DFT results

| crystal | case | method | remark | Bader charge on Si at the site of attack [e] | Bader charge of the leaving hydrogen [e] | QTAIM charge of the molecule's N atom [e] | AIM charge on the hydrogen atom being transferred [e] |
|---|---|---|---|---|---|---|---|
| a-SiCN:H (39 at.% H, Si36N22C28H54) | reaction Si-H + NH3 → Si-NH2 + H2 of one molecule with one Si-H bond, at one 1.49 Å bond picked as typical, with the attacked Si bonded to 2 H and 2 C, and the leaving H to 1 Si, at the transition state | r2SCAN+rVV10 | the glass is a bond-switching model | 2.78 | -0.57 | -1.50 | 0.47 |